tetragonal TbMnO4 (I41/amd) | r²SCAN+U (remark: 4f moments left out) | largest site-resolved magnetic moment: 1.53 μ_B | saturation magnetisation μ_0M_s: 0.00 T | FM stabilisation energy against the most favourable competing order: -6 meV per magnetic atom
orthorhombic AgSO4 (Ibam) | DFT (r2SCAN) | ΔH_f: -0.99 eV/atom